First-principles data

PBEsol run on Si: the Si(001) surface with 1 B and 2 Si added, structure ac90ab finished: energy change from the start = -0.44 eV
r²SCAN run on HfO2: monoclinic HfO2 with 2 Al and 2 H added, and 2 Hf and 1 O removed, in charge state +2, structure ff20cb finished: energy change from the start = -1.02 eV